compound, symmetry, system, theory, result
CsTaTe3, P63/mmc, -, r2SCAN+rVV10, principal component of the electric field gradient at the tantalum nucleus -13.44 10²¹ V/m²; asymmetry parameter of the electric field gradient at the tantalum site 0.00; highest tantalum-181 quadrupole resonance frequency 220.7 MHz; CQ(¹⁸¹Ta) 1030.1 MHz
Cr3Si-type Ta3Si, -, -, r2SCAN+rVV10, principal component of the electric field gradient at the tantalum nucleus 14.35 10²¹ V/m²; asymmetry parameter of the electric field gradient at the tantalum site 0.00; highest tantalum-181 quadrupole resonance frequency 235.63 MHz; CQ(¹⁸¹Ta) 1099.61 MHz
orthorhombic Pt2PdTa, Pmmn, element: Ta, r2SCAN+rVV10, principal component of the electric field gradient at the tantalum nucleus 11.40 10²¹ V/m²; asymmetry parameter of the electric field gradient at the tantalum site 0.18; CQ(¹⁸¹Ta) 873.63 MHz; highest tantalum-181 quadrupole resonance frequency 186.62 MHz
tetragonal Ta4SiTe4, P4/mcc, -, r2SCAN+rVV10, principal component of the electric field gradient at the tantalum nucleus 23.50 10²¹ V/m²; asymmetry parameter of the electric field gradient at the tantalum site 0.70; highest tantalum-181 quadrupole resonance frequency 366 MHz; CQ(¹⁸¹Ta) 1801.2 MHz
cubic CoTa3, Pm-3n, -, r2SCAN+rVV10, principal component of the electric field gradient at the tantalum nucleus 27.43 10²¹ V/m²; asymmetry parameter of the electric field gradient at the tantalum site 0.00; highest tantalum-181 quadrupole resonance frequency 450.48 MHz; CQ(¹⁸¹Ta) 2102.25 MHz